First-principles data

La2Pt2In in P4/mbm, substitutional gallium impurity at the indium site (Ga_In), 1 in 6
functional: r2SCAN-L
density of electronic states g(E) within roughly 0.4 eV on either side of the Fermi level: 0.642 states/eV per atom

La2Zn3GaGe4 in P-4m2, neutral antisite gallium on the germanium sublattice (Ga_Ge) (site 2 of 3), 30-atom cell
functional: r2SCAN meta-GGA
density of electronic states g(E) within roughly 0.4 eV on either side of the Fermi level: 0.305 states/eV per atom

La2Au4Ga3Al in C222, Pd substituting for Au (site 2 of 3), 1 in 12
functional: r2SCAN meta-GGA
density of electronic states g(E) within roughly 0.4 eV on either side of the Fermi level: 0.473 states/eV per atom

Sr2CoO2Br2 in I4/mmm, substitutional chlorine impurity at the oxygen site (Cl_O), 1 in 10
functional: HSE06+D3(BJ)
density of electronic states g(E) within roughly 0.4 eV on either side of the Fermi level: 0.055 states/eV per atom
spin polarization around the Fermi energy: -100 %
M_tot per cell: 14 μB
maximum spin magnetic moment on a single atom: 2.608 μB

W2B in I4/mcm, substitutional strontium impurity at the tungsten site (Sr_W), 1 in 16
functional: OFR2
density of electronic states g(E) within roughly 0.4 eV on either side of the Fermi level: 0.506 states/eV per atom

BaLa2Co in R3m, Au substituting for Co, 1 in 7
functional: HSE06 hybrid DFT
density of electronic states g(E) within roughly 0.4 eV on either side of the Fermi level: 0.920 states/eV per atom

PdCu4Sb in F-43m, neutral antisite antimony on the copper sublattice (Sb_Cu), 24-atom cell
functional: r2SCAN+SOC
density of electronic states g(E) within roughly 0.4 eV on either side of the Fermi level: 0.268 states/eV per atom

YZrCo2 in P4/mmm, substitutional tungsten impurity at the zirconium site (W_Zr), 1 in 8
functional: r2SCAN meta-GGA
density of electronic states g(E) within roughly 0.4 eV on either side of the Fermi level: 0.489 states/eV per atom
spin polarization around the Fermi energy: 39.80 %
M_tot per cell: 12.81 μB
maximum spin magnetic moment on a single atom: 1.389 μB